Computed values

With rev-vdW-DF2, we obtain for the WOCl2–O bond-breaking step WO2Cl2* → WOCl2* + O* on Si-terminated t-WSi2(112) with 4.0 N(CH3)2 nm⁻² preadsorbed (1.24 nm² cell) (remark: the surface itself rearranges; the layer rearranges into a higher form than its reference, and a lower one may exist) a breaking W-O bond distance at the TS of 2.99 Å, a ν‡ (magnitude of the imaginary frequency, fixed slab) of 49 cm⁻¹, a Bader charge on the adsorbate in the transition state (net) of -2.67 e and a zero-point energy correction to the forward activation energy of -0.03 eV.